Simulation summary

| compound | system | functional | remark | result |
|---|---|---|---|---|
| silanol-bearing (4.9 single SiOH per nm²) α-cristobalite SiO₂(101) given 2.5 HF per nm² | one impact of a neutral 50 eV Ar atom, incident along the normal, on a line that passes 1.30 Å from O 1.1 Å below the top and 0.26 Å from Si 2.1 Å below the top, slab at 0 K, depths below the host's highest atom, negative above it | r2SCAN molecular dynamics | one trajectory, not a mean | depth of the projectile (at 0.8 fs) -3.53 Å; depth of the projectile (at 5 fs) -2.88 Å; depth of the projectile (at 9.2 fs) -2.23 Å; depth of the projectile (at 13.4 fs) -1.58 Å; depth of the projectile (at 17.6 fs) -0.94 Å; depth of the projectile (at 21.8 fs) -0.29 Å |
| clean Si(100)-p(2×2) with buckled dimers | one impact of a neutral 50 eV Ar atom, incident at 30° from the normal, on a line that passes 0.69 Å from Si at the top and 1.27 Å from Si 1.4 Å below the top, slab at 0 K, depths below the host's highest atom, negative above it | r2SCAN molecular dynamics | one trajectory, not a mean | depth of the projectile (at 0.8 fs) -2.94 Å; depth of the projectile (at 5 fs) -2.38 Å; depth of the projectile (at 9.2 fs) -1.82 Å; depth of the projectile (at 13.5 fs) -1.25 Å; depth of the projectile (at 18.1 fs) -0.70 Å; depth of the projectile (at 19.1 fs) -0.58 Å |